Calculated properties

| formula | symmetry | system | theory | remark | result |
|---|---|---|---|---|---|
| aluminum nitride | F-43m | Be_Al at the (111) intrinsic stacking fault, charge state -1 | PBEsol on rescaled r2SCAN geometries (VASP) | not checked against measurements; uncertain by about 0.02 eV from the potential step across the fault | segregation energy (on the site nearest the fault plane, negative if bound, from the side of the polar fault on which the guest's energy is lower) 0.233 eV; segregation energy (on the lowest site near the fault, negative if bound, from the side of the polar fault on which the guest's energy is lower) 0.007 eV |
| amorphous HfO2 surface with 6.7 OH groups per nm² | - | band of the bend of OH bonded to two Hf (the 3rd highest in wavenumber of 5 such; one mode per cell) at the reacting site before the step O-H* + MoO2Cl2 → O-MoO2Cl* + HCl, supercell cross-section 1.2 nm² | r2SCAN+rVV10 | not checked against measurements; one small patch, and a learned potential made the glass | infrared intensity (per cell, field normal to the surface) 2.2 km/mol |
| gallium antimonide | F-43m | Si_Sb substitutional defect at a 90° Shockley partial with Ga core, Burgers vector 1/6⟨112⟩, line along ⟨110⟩, glide plane (111), core structure: glide set, with the double-period reconstruction, one defect per 17.3 Å of line | HSE06 on r2SCAN geometries | the same calculation in r2SCAN missed its lab check in Si; only the best place tried, as it's hardly bound or is repelled; includes the potential of a charged line, which depends on the cell; an electronic state is unsure | binding energy to the dislocation (positive if they attract, charge -1) -0.24 eV |
| amorphous In-Ga-Zn oxide (In:Ga:Zn = 1:3:6) | - | O atom (bonded to 1 In, 2 Ga and 1 Zn; 3.97 Å from the defect) at interstitial H (charge +1; as a hydroxyl; nearest metals Zn at 2.4 Å, Zn at 2.4 Å, Zn at 2.5 Å, In at 2.8 Å and Ga at 2.8 Å) | HSE06 on r2SCAN geometries | such values missed their lab check; a learned potential made the glass; includes a lasting rearrangement of the glass | quadrupole coupling C_Q of ¹⁷O -2.09 MHz |
| amorphous InGaZnO4 with a surface OH density of 6.9 nm⁻² | - | Co atom (in a molecule with no bond to the surface; bonded to 7 C) of intact adsorbed CoCp(CO)2, areal coverage of 0.86 per square nanometer | r2SCAN ΔSCF on r2SCAN+rVV10 geometries | not checked against measurements; one small patch, and a learned potential made the glass; the surface is metastable, as it has a lower form; less sure for a transition metal in a compound | core-level Co 2p3/2 binding-energy shift (relative to Co bonded to 7 C in gaseous CoCp(CO)2) -0.30 eV; initial-state part of the Co 2p3/2 shift (relative to Co bonded to 7 C in gaseous CoCp(CO)2) 0.75 eV; final-state (screening) part of the Co 2p3/2 shift (relative to Co bonded to 7 C in gaseous CoCp(CO)2) -1.05 eV |
| cubic diamond (carbon) | - | pair made of substitutional S and substitutional S, charge -1, spin 1/2, about Cs symmetry, nucleus: S with 6 C at 1.66 to 2.10 Å and 1 S at 2.35 Å, part of the defect and with the most spin | DD-PBE0 on HSE06 geometries | the isotropic part lacks core polarization | isotropic ³³S hyperfine coupling a 245 MHz; axial ³³S hyperfine coupling b (A∥ = a + 2b) 26.8 MHz |
| the reaction Mo(NH3)(PF3)3* → Mo(PF3)3* + NH3* on Mo/N-terminated β-Mo2N(001) | - | - | optB88-vdW//rev-vdW-DF2 | the same calculation in rev-vdW-DF2 missed its lab check | activation barrier from the adsorbed reactant 0.03 eV |
| ruthenium | P63/mmc | interstitial-interstitial B–O complex, periodic simulation cell of 96 sites | r²SCAN | - | B-O distance (in the most stable configuration found) 4.14 Å |
| a C vacancy with added 3 H near the interface of SiO2 on the polar faces of 4H-SiC | - | 3.8 Å into the 4H-SiC from interface 1, the Si face, (0001), of 4H-SiC against SiO2 | HISS | one site in one model; a metastable level in HSE06; the same calculation in HSE06 missed its lab check | transition level above valence band of 4H-SiC (+3/+2) 1.23 eV |
| N on O's site near the interface of amorphous Al2O3 on amorphous InGaZnO4 | - | 2.6 Å into the amorphous Al2O3 from interface 2, at a site bonded to 2 Al | HSE | one site in one model; its depth differs with its charge | net spin moment (charge state +3) 2 μB; length of the N atom's shortest bond, to O (charge state +3) 1.242 Å; intrinsic atomic orbital (IAO) charge of the N atom (charge state +3) -0.09 e; largest Hirshfeld spin of one atom, on N (charge state +3) 1.12 μB |
| hexafluorobutadiene adsorbed on bare GaAs(110) | - | coverage 0.74 per nm², intact | r2SCAN+rVV10 | - | deformation energy of the surface 1.11 eV; deformation energy of the adsorbate 4.10 eV; interaction energy of the deformed adsorbate and surface -6.35 eV; nonlocal dispersion term of the adsorption energy -0.42 eV |
| the reaction RuCp2* + H* → Ru(Cp)* + CpH* on Al/Ru-terminated RuAl(110) | - | - | harmonic transition-state theory on optB88-vdW//rev-vdW-DF2 | the same calculation in rev-vdW-DF2 missed its lab check on barriers; the path may rise further; a lower path, on which other bonds change too, may exist; only an estimate, as no saddle converged | log10 of the forward rate constant in s⁻¹ (200 °C, per site at unit coverages) 0.6; log10 of the forward rate constant in s⁻¹ (300 °C, per site at unit coverages) 2.6; log10 of the forward rate constant in s⁻¹ (400 °C, per site at unit coverages) 4.0; log10 of the backward rate constant in s⁻¹ (300 °C, per site at unit coverages) -10.2 |
| amorphous Ga-Zn oxide (Ga:Zn = 1:1) | - | O atom (bonded to 2 Ga and 1 Zn at 1.84 to 1.98 Å), defect-free, quenched sample 8 | HSE06 on r2SCAN geometries | such values missed their lab check; a learned potential made the glass | quadrupole coupling C_Q of ¹⁷O 5.92 MHz |
| solid In(C13H30N3S)(Me)2 (C13H30N3S has SMILES CC(C)(C)N=S(C)(=NC(C)(C)C)[N-]C(C)(C)C) | - | hypothetical molecular crystal isostructural with the Al analogue, space group P21/c, 8 f.u. per primitive cell, ordered approximation to a disordered crystal | PBE0-D4//rev-vdW-DF2 | the same calculation in rev-vdW-DF2 missed its lab check on differences between like compounds; the real compound may be bridged, and far less volatile | static sublimation energy (no vibrations) 96.6 kJ/mol; sublimation enthalpy at 298 K (estimated as the static energy minus 2RT) 91.6 kJ/mol; D4 dispersion part of the static sublimation energy 107.0 kJ/mol |
| diamond-cubic germanium | Fd-3m | Ga-vacancy complex, at the measured lattice, charge 0, spin 1/2, about Cs symmetry, nucleus: Ge with 3 Ge at 2.48 to 2.53 Å, 3.58 Å from the atom with the most spin, mean of 2 alike | PBEsol on HSE06 geometries | sensitive to the k-mesh; rough, as it's sensitive to the k-mesh; the isotropic part lacks core polarization | isotropic ⁷³Ge hyperfine coupling a -19.1 MHz; axial ⁷³Ge hyperfine coupling b (A∥ = a + 2b) -0.96 MHz |
| SiH2I2* dissociation to SiH2I* + I* on the Si-terminated (011) surface of MnP-type RhSi, axes ordered b < a < c, with a precoverage of 12.6 Si per nm² | - | cell cross-section 1.58 nm^2 | optB88-vdW//rev-vdW-DF2 | the same calculation in rev-vdW-DF2 missed its lab check on clean surfaces' barriers; the search may have missed a lower arrangement of the layer | activation barrier from the adsorbed reactant 0.30 eV; reverse activation barrier from the separately adsorbed products 1.27 eV; energy of the transition state relative to the gas-phase reactant -0.45 eV |